| Formula | Case | Functional | Remark | Fermi-referenced Ru 3d5/2 XPS binding energy calibrated to a single measured peak [eV] | Ru 3d5/2 binding energy shift relative to the substrate peak [eV] |
|---|---|---|---|---|---|
| O-precovered Ru(0001) (0.25 ML, hcp sites, 2×2) | surface Ru atom (bonded to O and 9 Ru, and to O of the adsorbate; 1.1 Å below the adsorbate-free surface's top heavy atom) beside adsorbed atomic O, surface concentration Γ = 0.99 nm⁻² | PBEsol ΔSCF on r²SCAN+rVV10 geometries | a bond of the surface opens | 280.29 | 0.30 |